First-principles data

Formula & Space group & Case & Method & Remark & Surface energy [J/m2] \\
\hline
LiY$_{2}$SbO$_{6}$ & P2$_{1}$/c, monoclinic & (101) surface plane & r²SCAN & - & 1.3 \\
LiLu$_{2}$CuSe$_{4}$ & P2$_{1}$/c, monoclinic & (010) surface plane & r²SCAN & - & 0.4 \\
Y$_{2}$Zn & Pnma, orthorhombic & (013) surface plane & r²SCAN & - & 1.2 \\
La3GaSe6 & Cmc21 & (111) surface & r²SCAN+rVV10 & - & 0.7 \\
In$_{9}$Sn$_{7}$OTe$_{15}$ & R3m, rhombohedral & (13-41) surface plane & r²SCAN+rVV10 & - & 0.4 \\
In3SbS2 & Pmn21 & (121) surface & r²SCAN+rVV10 & - & 0.5 \\
YZrNi$_{2}$ & Pmn2$_{1}$, orthorhombic & (001) surface plane, NM calculation & r²SCAN & - & 1.6 \\
GdCd7Zn8AsTe7Se8 & Cm & (201) surface & r²SCAN+rVV10 & - & 0.6 \\
Cu$_{2}$CdSiSe$_{2}$S$_{2}$ & C2, monoclinic & (100) surface plane & r²SCAN & may be polar & 1.0 \\
FeNi$_{24}$Ga$_{7}$ & Pm-3m, cubic & (110) surface plane & r²SCAN & - & 2.2 \\
Cd$_{11}$Zn$_{4}$AlPTe$_{15}$ & Cm, monoclinic & (010) surface plane & r²SCAN & - & 0.3 \\
Li2GdSiO3N & Cm & (22-1) surface & r²SCAN & may be polar & 1.5 \\